First-principles data

According to MACE-MPA-0+D3(BJ) (machine-learned potential), the sodium tantalum niobium oxide Na2TaNbO6 (#83) has a shear modulus (VRH average) of 104.0 GPa, an E_Hill of 250.4 GPa and an ω_max(Γ) of the simulation cell of 897.7 cm^-1.
According to rigid-ion Morse (force field), Ge1 O8 Si1 Ti2 (#5) (remark: doubtful) has a shear modulus (VRH average) of 31.04 GPa, an E_Hill of 84.80 GPa, an ω_max(Γ) of the simulation cell of 1050 cm^-1, a Poisson's ratio (Voigt–Reuss–Hill average) of 0.366, a polycrystalline longitudinal sound velocity of 8.292 km s⁻¹ and a polycrystalline shear wave velocity of 3.811 km s⁻¹.
At the PET-OMAD-S (machine-learned potential) level, intermetallic Sc2PdCdZn2 (#38) shows a shear modulus (VRH average) of 42.40 GPa, an E_Hill of 111.3 GPa and an ω_max(Γ) of the simulation cell of 277.9 cm^-1.
At the GFN1-xTB (tight binding) level, Bi8 Se5 Te1 (#10) shows a shear modulus (VRH average) of 31.34 GPa, an E_Hill of 82.58 GPa, an ω_max(Γ) of the simulation cell of 190.4 cm^-1, a Bi4Te3–Bi4Se3 mixing energy (R-3m endmembers as reference) of 5.797 meV atom⁻¹, a Poisson's ratio (Voigt–Reuss–Hill average) of 0.318 and a polycrystalline longitudinal sound velocity of 3.556 km s⁻¹.
At the PET-OMat-S (machine-learned potential) level, the niobium bismuth antimonide Nb6BiSb (#200) shows a shear modulus (VRH average) of 43.62 GPa, an E_Hill of 119.4 GPa, an ω_max(Γ) of the simulation cell of 208.2 cm^-1, a Nb3Sb–Nb3Bi mixing energy (Pm-3n endmembers as reference) of 2.620 meV atom⁻¹, a Poisson's ratio (Voigt–Reuss–Hill average) of 0.368 and a polycrystalline longitudinal sound velocity of 4.667 km s⁻¹.
According to MACE-MPA-0 (machine-learned potential), Ag1 K1 Li2 Nb2 O12 Ta2 (#146) has a shear modulus (VRH average) of 33.01 GPa, an E_Hill of 85.97 GPa, a stiffness matrix element C11 of 140.3 GPa, a stiffness matrix element C12 of 27.01 GPa, a stiffness matrix element C13 of 36.99 GPa and a stiffness matrix element C33 of 174.3 GPa.
At the SevenNet-0 (machine-learned potential) level, the magnesium zinc indium sulfide MgZnIn4S8 (#216) shows a shear modulus (VRH average) of 19.09 GPa, an E_Hill of 51.97 GPa, an ω_max(Γ) of the simulation cell of 314.2 cm^-1, a MgIn2S4–ZnIn2S4 mixing energy (Fd-3m endmembers as reference) of 0.327 meV atom⁻¹, a Poisson's ratio (Voigt–Reuss–Hill average) of 0.361 and a polycrystalline longitudinal sound velocity of 4.556 km s⁻¹.
According to PET-OMat-S (machine-learned potential), the cobalt indium antimonide Co2InSb (#4) has a shear modulus (VRH average) of 44.17 GPa, an E_Hill of 117.1 GPa, a Poisson's ratio (Voigt–Reuss–Hill average) of 0.326, a polycrystalline longitudinal sound velocity of 4.292 km s⁻¹, a polycrystalline shear wave velocity of 2.182 km s⁻¹ and a θD from the mean sound velocity of 289.8 K.